formula, space group, case, method, calculated band gap [eV], expt.
Ga2O3 (gallia), R-3, -, DFT-LDA, 2.98, Ga2O3 (phase not stated): band gap = 4.6 eV (probably optical gap)
AlGeP, R3m, on the lattice of AlSiP, HSE, 1.18, -